DFT results

- CsSc13In12Hf5Se36 (space group P2/m): r2SCAN+rVV10 theoretical density 5.26 g cm⁻³, E_compound − E_competing phases 37 meV atom⁻¹, E_coh per atom 4.68 eV atom⁻¹
- hcp Zn (space group P63/mmc): r2SCAN+rVV10 theoretical density 7.71 g cm⁻³, E_coh per atom 1.68 eV atom⁻¹, electronic density of states at the Fermi level N(E_F) 0.177 per eV per atom; vs experiment: density = 7.14 g/cm³ (hcp, 293 K), cohesive energy = 130.7 kJ/mol (enthalpy of atomization)
- ScSbO4 (space group P21/c): r2SCAN+rVV10 theoretical density 5.44 g cm⁻³, E_compound − E_competing phases -80 meV atom⁻¹, E_coh per atom 5.69 eV atom⁻¹
- COS (space group R3m): r2SCAN+rVV10 theoretical density 1.64 g cm⁻³, E_compound − E_competing phases 162 meV atom⁻¹, E_coh per atom 5.07 eV atom⁻¹
- PbCu4Co6Mn2O16 (space group C2/m, monoclinic): r2SCAN+U theoretical density 6.07 g cm⁻³
- zinc metaborate (ZnB2O4) (space group I-4, tetragonal): r2SCAN+U theoretical density 4.32 g cm⁻³; vs experiment: ZnB2O4 (phase not stated): density = 4.2 g/cm³ (single crystal)
- Ba2La14Al4O5Te2 (space group I4/mmm, tetragonal): r2SCAN+rVV10 theoretical density 6.10 g cm⁻³, E_compound − E_competing phases 45 meV atom⁻¹, E_coh per atom 5.23 eV atom⁻¹, electronic density of states at the Fermi level N(E_F) 0.69 per eV per atom
- Cs2Hf9N12 (space group C2/m): DFT-r2SCAN theoretical density 9.88 g cm⁻³, E_compound − E_competing phases 37 meV atom⁻¹, E_coh per atom 6.72 eV atom⁻¹, electronic density of states at the Fermi level N(E_F) 0.17 per eV per atom
- MnAl2Ge (space group P4/nmm, tetragonal): DFT-r2SCAN theoretical density 5.00 g cm⁻³, E_compound − E_competing phases 190 meV atom⁻¹, E_coh per atom 3.58 eV atom⁻¹, electronic density of states at the Fermi level N(E_F) 0.49 per eV per atom
- TiNb3WOsB4 (space group Pm, monoclinic): DFT-r2SCAN theoretical density 10.41 g cm⁻³, E_compound − E_competing phases 41 meV atom⁻¹, E_coh per atom 7.21 eV atom⁻¹, electronic density of states at the Fermi level N(E_F) 0.43 per eV per atom
- A15 Zr3Au (space group Pm-3n): DFT-r2SCAN theoretical density 9.35 g cm⁻³, E_compound − E_competing phases -37 meV atom⁻¹, E_coh per atom 5.50 eV atom⁻¹, electronic density of states at the Fermi level N(E_F) 0.92 per eV per atom
- Tl2Ta3HS6 (space group P63/mcm): r2SCAN+rVV10 theoretical density 7.94 g cm⁻³, E_compound − E_competing phases 5 meV atom⁻¹, E_coh per atom 5.23 eV atom⁻¹, electronic density of states at the Fermi level N(E_F) 0.18 per eV per atom